Calculated properties

At the GW (G₀W₀@PBE) level, Hf3SiO8 (C2/m, #12) shows a theoretical band gap of 4.39 eV. At the PBEsol+D3 level, MgCdZn2O4 (P1) (P1 order with 60% unlike pairs) shows a theoretical band gap of 0.76 eV.